Computed values

Task: estimate the r2SCAN result for a Zn atom (bonded to 4 O; 3.30 Å from the defect) at an O vacancy (charge 0; the missing O was bonded to 3 In and 1 Zn; nearest metals In at 1.5 Å, Zn at 1.8 Å, In at 2.3 Å, In at 2.9 Å and Zn at 3.3 Å) in amorphous In-Ga-Zn oxide (In:Ga:Zn = 5:1:6) (remark: such values missed their lab check; a learned potential made the glass).
Answer: quadrupole coupling C_Q of ⁶⁷Zn 18.5 MHz and field-gradient asymmetry η 0.57

Task: estimate the r2SCAN result for a Zn atom (bonded to 5 O; 3.17 Å from the defect) at an O vacancy holding one H (charge +1; as H on metal; the missing O was bonded to 2 In and 2 Zn; nearest metals In at 2.1 Å, Zn at 2.2 Å, In at 2.5 Å, Zn at 2.7 Å and Zn at 2.7 Å) in amorphous In-Zn mixed oxide with a molar In-to-Zn ratio of 1:3 (remark: such values missed their lab check; a learned potential made the glass).
Answer: quadrupole coupling C_Q of ⁶⁷Zn 21.8 MHz and field-gradient asymmetry η 0.09

Task: estimate the LAK on r²SCAN geometries result for a Zn atom (bonded to 4 O; 3.53 Å from the defect) at interstitial H (charge -1; as a hydroxyl; nearest metals Zn at 2.5 Å, Zn at 2.6 Å, In at 2.7 Å, Ga at 3.0 Å and Zn at 3.0 Å) in amorphous multicomponent oxide with In, Ga and Zn cations in a mole ratio of 1:3:6 (remark: such values missed their lab check; a learned potential made the glass; it may ionize in a larger cell; metals trap two of the electrons, and in HSE06 such forms are almost never as stable as charge +1; includes a lasting rearrangement of the glass).
Answer: quadrupole coupling C_Q of ⁶⁷Zn 33.5 MHz

Task: estimate the r2SCAN result for a Zn atom (bonded to 4 O; to 5 O without the defect; 2.64 Å from the defect) at an O vacancy holding one H (charge +1; as H on metal; the missing O was bonded to 1 In and 3 Zn; nearest metals Zn at 1.9 Å, In at 1.9 Å, Zn at 2.1 Å, Zn at 2.6 Å and Zn at 3.3 Å) in amorphous In-Zn oxide (In:Zn = 1:1) (remark: such values missed their lab check; a learned potential made the glass).
Answer: quadrupole coupling C_Q of ⁶⁷Zn 21.1 MHz and field-gradient asymmetry η 0.12

Q: What does r2SCAN give for a Zn atom (bonded to 4 O at 1.92 to 2.14 Å) in amorphous multicomponent oxide with In, Ga and Zn cations in a mole ratio of 2:1:1 (undefected host, quenched structure no. 4) (remark: such values missed their lab check; a learned potential made the glass)?
A: The quadrupole coupling C_Q of ⁶⁷Zn is 21.2 MHz and the field-gradient asymmetry η is 0.65.

Q: What does LAK on r²SCAN geometries give for a Zn atom (bonded to 4 O at 1.95 to 2.18 Å) in amorphous Ga-Zn mixed oxide with a molar Ga-to-Zn ratio of 1:5 (undefected host, quenched structure no. 2) (remark: such values missed their lab check; a learned potential made the glass)?
A: The quadrupole coupling C_Q of ⁶⁷Zn is 20.8 MHz.

Task: estimate the HSE06 on r²SCAN geometries result for a Zn atom (bonded to 4 O and 1 H; to 4 O without the defect; 1.78 Å from the defect) at an O vacancy holding two H (charge 0; as two H on metals; the missing O was bonded to 1 In and 3 Zn; nearest metals Zn at 2.0 Å, Zn at 2.1 Å, In at 2.4 Å, Zn at 2.6 Å and Zn at 2.6 Å) in amorphous In-Zn mixed oxide with a molar In-to-Zn ratio of 1:5 (remark: such values missed their lab check; a learned potential made the glass).
Answer: quadrupole coupling C_Q of ⁶⁷Zn 29.5 MHz

Q: What does LAK on r²SCAN geometries give for a Zn atom (with a share of the trapped electrons; neighbours O at 1.94 and 2.07 Å; nearest metal Ga at 2.51 Å; 1.57 Å from the defect) at an O vacancy (charge 0; the missing O was bonded to 1 In, 1 Ga and 1 Zn; nearest metals Zn at 1.6 Å, Ga at 1.8 Å, In at 2.5 Å, Zn at 2.6 Å and In at 3.1 Å) in InGaZnO₄ (amorphous, low density, 5.24 g/cm³) (remark: such values missed their lab check; a learned potential made the glass)?
A: The quadrupole coupling C_Q of ⁶⁷Zn is 34.4 MHz and the field-gradient asymmetry η is 0.82.